DFT results

crystal & space group & system & method & remark & relative energy vs. the Pnma polymorph [meV atom⁻¹] \\
\hline
SbOF & P21/c & - & r2SCAN+rVV10 & doubtful: it includes the strain energy of another functional's geometry & 58.04 \\
CaF$_{2}$ & P4$_{2}$/mnm & - & LDA & doubtful: it includes the strain energy of another functional's geometry & 76.38 \\
CsPbBr3 & Amm2 & - & PBEsol & - & 10.15 \\
hexagonal HgO & - & - & PBE+D3(BJ) & - & 1.72 \\
cubic HfO$_{3}$Sr & - & - & PBEsol & - & 38.47 \\
Al$_{2}$O$_{5}$Si & Cmcm & - & MACE-MPA-0 (machine-learned potential) & - & 97.35 \\
orthorhombic perovskite NaO$_{3}$Sb & - & started as Pna21 & vdW-DF2 & doubtful: it includes the strain energy of another functional's geometry & -0.07 \\
AgTe & F$\bar{4}$3m & - & PBE & doubtful & 108.4 \\
MoO$_{3}$ & Cmcm & - & rVV10 & - & 19.89 \\
Mg$_{2}$O$_{4}$Si & Pbam & - & SevenNet-l3i5 (machine-learned potential) & - & 167.5 \\
tetragonal SrZrO3 & I4/mcm & - & rigid-ion Morse (force field) & - & 5.65 \\
SiTi & Cmmm & started as Amm2 & PET-OMat-S (machine-learned potential) & - & 232.1 \\